Within HSE06@PBE, rhombohedral ordered KCl0.5Br0.5 (R-3m) is found to have a calculated E_g^dir of 5.778 eV.

cubic ordered K0.5Rb0.5Au (Fm-3m) (-0.8% biaxial strain in the (001) plane) was studied in DFT (PBE) (remark: without LO-TO splitting), where its highest Γ-point phonon frequency equals 96 1/cm.

A sheet of GeSe (+2% biaxial strain in its plane) was studied in HSEsol, where its calculated E_g^dir equals 1.418 eV.

Within PBE+D3(BJ), hexagonal InVP2Br2 (P-6m2) (on the lattice of InVP2I2) is found to have a density of states N(E) averaged over approximately E_F ± 0.2 eV of 0.747 states/eV per atom.

Within PET-OMAD-S (machine-learned potential), RbCd2AsTe (I-4m2) is found to have an average volume per atom of 36.2 Å^3/atom.

AgAuSe (Fddd) was studied in DFT (PBEsol), where its mass per unit volume equals 9.680 g cm⁻³, its ⟨d_NN⟩ equals 2.544 Å, its unit-cell edge length a equals 8.884 Å, its lattice constant b equals 10.35 Å, its unit-cell parameter c equals 11.46 Å and its average Se-site bond length (6 nearest neighbors) equals 2.648 Å.

monoclinic CoNiAl2 (P2/m) was studied in DFT (PBEsol) (remark: without LO-TO splitting), where its highest Γ-point phonon frequency equals 423 1/cm.

Within DFT (PBE), trigonal ordered Ge0.75Si0.25 (P3m1) is found to have an average volume per atom of 22.9 Å^3/atom.